Within r²SCAN, RuNi₂Ca₄C₅ (space group C2/m) (remark: metallic, and in good metals electrons carry most of the heat) is found to have a B/G ratio of 2.87, a longitudinal elastic wave velocity (vl) of 5.84 km s⁻¹, a vt of 2.85 km s⁻¹, a Debye sound velocity vD of 3.20 km s⁻¹, a T_Debye of 378 K and a κL,min of 1.0 W/mK.
MgAs₂Te₄ (space group R-3m) was studied in r2SCAN+rVV10, where its B/G ratio equals 1.69, its longitudinal elastic wave velocity (vl) equals 3.32 km s⁻¹, its vt equals 1.91 km s⁻¹, its Debye sound velocity vD equals 2.12 km s⁻¹, its T_Debye equals 208 K and its κL,min equals 0.43 W/mK.
V₂TaBaO₈ (space group P1) was studied in r2SCAN+U, where its B/G ratio equals 2.69, its longitudinal elastic wave velocity (vl) equals 4.43 km s⁻¹, its vt equals 2.21 km s⁻¹, its Debye sound velocity vD equals 2.48 km s⁻¹, its T_Debye equals 291 K and its κL,min equals 0.77 W/mK.
Ba₂CoAs₂O₈ (space group P-1) was studied in r2SCAN+U, where its B/G ratio equals 2.28, its longitudinal elastic wave velocity (vl) equals 4.42 km s⁻¹, its vt equals 2.33 km s⁻¹, its Debye sound velocity vD equals 2.60 km s⁻¹, its T_Debye equals 304 K and its κL,min equals 0.78 W/mK.
SrGe₂O₅ (space group P-1) was studied in r²SCAN, where its B/G ratio equals 2.10, its longitudinal elastic wave velocity (vl) equals 6.07 km s⁻¹, its vt equals 3.28 km s⁻¹, its Debye sound velocity vD equals 3.66 km s⁻¹, its T_Debye equals 476 K and its κL,min equals 1.3 W/mK.
Within r²SCAN, Al₇AgBa₂ (space group P-4m2) (remark: metallic, and in good metals electrons carry most of the heat) is found to have a B/G ratio of 1.72, a longitudinal elastic wave velocity (vl) of 4.93 km s⁻¹, a vt of 2.82 km s⁻¹, a Debye sound velocity vD of 3.14 km s⁻¹, a T_Debye of 325 K and a κL,min of 0.71 W/mK.
Pb2Cu7(AsO4)6 (space group P-1) was studied in r²SCAN, where its B/G ratio equals 2.22, its longitudinal elastic wave velocity (vl) equals 4.97 km s⁻¹, its vt equals 2.64 km s⁻¹, its Debye sound velocity vD equals 2.95 km s⁻¹, its T_Debye equals 378 K and its κL,min equals 1.1 W/mK.
Zn₂Pd₂Ca₃As₄ (space group P-3m1) was studied in r²SCAN (remark: metallic, and in good metals electrons carry most of the heat), where its B/G ratio equals 2.14, its longitudinal elastic wave velocity (vl) equals 4.65 km s⁻¹, its vt equals 2.50 km s⁻¹, its Debye sound velocity vD equals 2.79 km s⁻¹, its T_Debye equals 300 K and its κL,min equals 0.70 W/mK.
Within r2SCAN+U, Co₂NiSrF₈ (space group P2/m) is found to have a B/G ratio of 2.20, a longitudinal elastic wave velocity (vl) of 4.85 km s⁻¹, a vt of 2.58 km s⁻¹, a Debye sound velocity vD of 2.89 km s⁻¹, a T_Debye of 365 K and a κL,min of 1.0 W/mK.
Within r²SCAN, Pd₄Hf₃P₃ (space group Pnma) (remark: metallic, and in good metals electrons carry most of the heat) is found to have a B/G ratio of 2.51, a longitudinal elastic wave velocity (vl) of 5.00 km s⁻¹, a vt of 2.55 km s⁻¹, a Debye sound velocity vD of 2.86 km s⁻¹, a T_Debye of 341 K and a κL,min of 0.90 W/mK.
Mn₂MoTi₃ (space group P4/mmm) was studied in r²SCAN (remark: metallic, and in good metals electrons carry most of the heat), where its B/G ratio equals 2.78, its longitudinal elastic wave velocity (vl) equals 4.89 km s⁻¹, its vt equals 2.41 km s⁻¹, its Debye sound velocity vD equals 2.71 km s⁻¹, its T_Debye equals 324 K and its κL,min equals 0.87 W/mK.
Within r2SCAN+rVV10, magnesium hexafluoroantimonate (space group P-1) is found to have a B/G ratio of 1.30, a longitudinal elastic wave velocity (vl) of 3.58 km s⁻¹, a vt of 2.20 km s⁻¹, a Debye sound velocity vD of 2.43 km s⁻¹, a T_Debye of 310 K and a κL,min of 0.82 W/mK.